First-principles data

When LaScTiRuO6 in R3 is calculated with r²SCAN (remark: doubtful: the cell and its end members may not have kept one structure), the mixing energy relative to LaScTi2O6 and LaScRu2O6 in the R3 structure is -123.5 meV per atom.